DFT results

tetragonal O2 Si1 (I-4)
functional: HSE06
lattice constant a: 8.789 Å
lattice constant c: 5.064 Å
density: 2.040 g/cm³
mean distance to the nearest neighbour: 1.608 Å
experimental value: O2 Si1 (amorphous): density 2.27 g/cm³ (300 K)